Simulation summary

crystal	symmetry	method	remark	ΔH$_{mix}$ relative to Ca$_{2}$Si$_{2}$As$_{3}$Br$_{3}$ (Cm) and Ca$_{2}$Si$_{2}$P$_{3}$Br$_{3}$ (Cm) [meV per atom]
Ca$_{2}$Si$_{2}$As$_{2}$PBr$_{3}$	Cm	WC	doubtful: it includes the strain energy of another functional's geometry	0.084